{"compound": "AuPt–HfSiO4 interface", "method": "r2SCAN with HSE06 band edges", "remark": "a learned potential made the glass; doubtful", "hole barrier [eV]": 3.443}
{"compound": "crystalline Ti3ZrN4 on amorphous ZrO2 with 4.5 O/nm² between them", "method": "r2SCAN with HSE06 band edges", "remark": "a learned potential made the glass; doubtful", "hole barrier [eV]": 3.512}
{"compound": "CaCr–ZrO2 interface", "method": "r2SCAN with HSE06 band edges", "remark": "a learned potential made the glass; doubtful", "hole barrier [eV]": 4.326}
{"compound": "crystalline Re on amorphous HfO2 with 2 O/nm² between them", "method": "r2SCAN with HSE06 band edges", "remark": "a learned potential made the glass; doubtful", "hole barrier [eV]": 3.562}
{"compound": "Hf0.9Mg0.1O1.63N0.18 in contact with 4H-SiC", "method": "r2SCAN with hybrid band edges", "remark": "a learned potential made the glass", "hole barrier [eV]": 1.627}
{"compound": "crystalline TiC on amorphous ZrO2 with 2 O/nm² between them", "method": "r2SCAN with HSE06 band edges", "remark": "a learned potential made the glass; doubtful", "hole barrier [eV]": 4.29}
{"compound": "Hf0.6Sc0.4O1.31N0.33 in contact with 4H-SiC", "method": "r2SCAN with hybrid band edges", "remark": "a learned potential made the glass", "hole barrier [eV]": 1.302}
{"compound": "crystalline W3Zr–HfO2 interface, interfacial oxygen 4.5 nm⁻²", "method": "r2SCAN with HSE06 band edges", "remark": "a learned potential made the glass; doubtful", "hole barrier [eV]": 4.068}
{"compound": "AgW–ZrO2 interface", "method": "r2SCAN with HSE06 band edges", "remark": "a learned potential made the glass; doubtful", "hole barrier [eV]": 4.016}
{"compound": "crystalline Mo3ZrC4–ZrO2 interface", "method": "r2SCAN with HSE06 band edges", "remark": "a learned potential made the glass; doubtful", "hole barrier [eV]": 3.865}
{"compound": "crystalline Hf3ZrC4–Al2O3 interface, interfacial oxygen 2 nm⁻²", "method": "r2SCAN with HSE06 band edges", "remark": "a learned potential made the glass; doubtful", "hole barrier [eV]": 3.078}
{"compound": "crystalline Zr3TiN4 on amorphous ZrO2 with 2 O/nm² between them", "method": "r2SCAN with HSE06 band edges", "remark": "a learned potential made the glass; doubtful", "hole barrier [eV]": 3.862}
{"compound": "crystalline Ta3Tc–HfO2 interface, interfacial oxygen 2 nm⁻²", "method": "r2SCAN with HSE06 band edges", "remark": "a learned potential made the glass; doubtful", "hole barrier [eV]": 3.994}
{"compound": "LaO1.09N0.27 in contact with 4H-SiC", "method": "r2SCAN with hybrid band edges", "remark": "a learned potential made the glass", "hole barrier [eV]": 0.60}
{"compound": "Hf3Zr–Al2O3 interface", "method": "r2SCAN with HSE06 band edges", "remark": "a learned potential made the glass; doubtful", "hole barrier [eV]": 4.768}
{"compound": "crystalline AuMo on amorphous HfO2 with 7 O/nm² between them", "method": "r2SCAN with HSE06 band edges", "remark": "a learned potential made the glass; doubtful", "hole barrier [eV]": 2.801}